DFT results

- Lu on W's site in free-standing monolayer 2H-WSe2: r2SCAN+rVV10 with spin–orbit coupling (remark: such values missed their lab check) transition level above valence band (-1/-2) 1.42 eV, transition level below conduction band (-1/-2) -0.01 eV, transition level relative to the vacuum level (-1/-2) -3.67 eV
- NH₂- and H-passivated Si(100)-2×1 with one of each per dimer, lined up on opposite sides of the dimer row, reaction N-H* + SiH2(NEt2)2 → N-SiH2(NEt2)* + HNEt2 (first ligand exchange), A_cell = 1.18 nm²: r2SCAN+rVV10 (remark: crowded by its periodic images) zero-point correction to the activation barrier (from the adsorbed state) 0.00 eV, zero-point correction to the transition-state energy (relative to the separated reactants) -0.01 eV
- 4H-SiC, nearest-neighbor v(C)–P(Si) pair, quasi-cubic (k) C and Si sites, total magnetic moment 1 μ_B for q = +2 and 0 μ_B for q = +1, metastable configuration for q = +1: HISS + one-dimensional multiphonon theory with HSE06 coupling (remark: other routes probably dominate; such values missed their lab check badly, and real capture can be far faster) direct multiphonon capture cross-section at 300 K (hole capture at charge +1) 5.4e-24 cm²
- Ir (Fm-3m), (111) cleavage through a layer of substitutional Ru on Ir sites, 1 Ru per 4 primitive in-plane unit cells (planar density 3.91 × 10¹⁴ cm⁻²), electrically neutral cell, fracture plane between layers initially 2.22 Å apart: r2SCAN (remark: may be of another magnetic state) rigid separation energy (at a rigid opening of 0.25 Å) 0.583 J/m², rigid separation energy (at a rigid opening of 0.45 Å) 1.421 J/m², rigid separation energy (at a rigid opening of 0.65 Å) 2.264 J/m², rigid separation energy (at a rigid opening of 0.9 Å) 3.156 J/m², rigid separation energy (at a rigid opening of 1.4 Å) 4.309 J/m², rigid separation energy (at a rigid opening of 2.2 Å) 5.033 J/m²
- reaction HI* → H* + I* on Ru(0001) precovered with 1.3 cod per nm², 1.59 nm² cell, cod: 1,5-cyclooctadiene: optB88-vdW//rev-vdW-DF2 (remark: the same calculation in rev-vdW-DF2 missed its lab check on clean surfaces' barriers; any barrier to entering the layer is left out; the saddle is mainly another motion than the bond's breaking) energy of the transition state relative to the gas-phase reactant -0.50 eV
- MoC (P-6m2), Fe(Mo) defect: optB86b-vdW on r2SCAN geometries magnetic moment of Fe 0 μB
- clean Ge(100)-p(2×2) surface with asymmetric dimers, surface Ge atom (bonded to 4 Ge, and to Ti of the adsorbate; 1.7 Å below the adsorbate-free surface's top heavy atom) beside the adsorbed product of the step TiCl4 → TiCl3* + Cl*, adsorbed at a surface density of 0.78 × 10¹⁴ per cm²: r2SCAN ΔSCF on r2SCAN+rVV10 geometries (remark: its lab check passed, but had no case like this; a 3p hole stands in for the 3d one; the product may have lower forms) core-level Ge 3d5/2 binding energy (from the vacuum level of the adsorbate-free surface, calibrated to one measured line) 33.79 eV, core-level Ge 3d5/2 binding-energy shift (relative to the substrate's own line) -0.01 eV, initial-state part of the Ge 3d5/2 shift (relative to the substrate's own line) 0.02 eV, final-state (screening) part of the Ge 3d5/2 shift (relative to the substrate's own line) -0.03 eV
- α-cristobalite SiO₂(101) at a hydroxyl coverage of 4.9 nm⁻² (one OH per silanol Si), reaction O-SiHCl2* + H2O → O-SiCl2(OH)* + H2 (co-reactant's ligand exchange; following O-H* + SiHCl3 → O-SiHCl2* + HCl; the grafted Si is bonded to one O of the surface), A_cell = 1.63 nm²: transition-state theory on RPBE//r2SCAN+rVV10 (remark: r2SCAN+rVV10 missed its lab check on barriers) log10 of the rate of crossing the barrier in s⁻¹ (from the gas at 1 Torr, per free site, 100 °C) -15.8, log10 of the rate of crossing the barrier in s⁻¹ (from the gas at 1 Torr, per free site, 200 °C) -12.4, log10 of the rate of crossing the barrier in s⁻¹ (from the gas at 1 Torr, per free site, 300 °C) -10.2, log10 of the rate of crossing the barrier in s⁻¹ (from the gas at 1 Torr, per free site, 400 °C) -8.6, log10 of the rate constant of crossing the barrier in s⁻¹ (from the adsorbed state, 100 °C) -9.4, log10 of the rate constant of crossing the barrier in s⁻¹ (from the adsorbed state, 200 °C) -5.1